Task: estimate the r2SCAN+rVV10 result for the band of the symmetric Hf-N stretch of N bonded to two C and Hf (mixed with the rock of CH3 bonded to N; symmetric N-C stretch of CH3 bonded to N; one mode per cell) at the reacting site after the step O-H* + Hf(NMe2)4 → O-Hf(NMe2)3* + HNMe2 on β-Si3N4(0001) with 6.0 OH and 6.0 NH per nm² (1.5 nm² cell) (remark: the product may have lower forms).
Answer: mean length of the bonds involved in the stretch 2.013 Å and longitudinal Cartesian force constant between the bonded atoms 19.9 eV/Å²